Calculations on SrSnN2 [I-42d, tetragonal] with PBEsol+D3(BJ)-ATM yield an enthalpy of formation of -0.6 eV atom⁻¹. With DFT (r2SCAN), we obtain for VNi6Sn [P4/mmm, tetragonal] an enthalpy of formation of -0.2 eV atom⁻¹. Calculations on WRhCu4 [F-43m] with DFT (PBEsol) yield a N(E) within ~0.2 eV of EF of 0.626 states/eV per atom, a G_VRH of 99.17 GPa, a Young's modulus E in the Hill approximation of 260.8 GPa, an elastic constant C11 of 379.8 GPa, an elastic constant C12 of 162.5 GPa and an elastic constant C44 of 93.30 GPa. Calculations on Rb2Li2PtO4 [C2/m, monoclinic] (using the K2Li2PtO4 cell parameters) with hybrid DFT (HSE06) yield a theoretical lowest direct bandgap of 3.198 eV. Calculations on TiNb3V2Bi2 [I4mm, tetragonal] with DFT (r2SCAN) yield an average volume per atom of 18 Å³/atom. With r2SCAN+rVV10, we obtain for BeZnSe2 [Pmc21] a theoretical lowest direct bandgap of 2.942 eV. With hybrid DFT (HSE06), we obtain for TiW2CN2 [Amm2, orthorhombic] a N(E) within ~0.2 eV of EF of 0.027 states/eV per atom. Calculations on Ba2CuAgCd2S5 [Cm, monoclinic] (ε_biax = +0.75% in the (001) plane) with r2SCANh+SOC yield a theoretical band gap of 2.0 eV.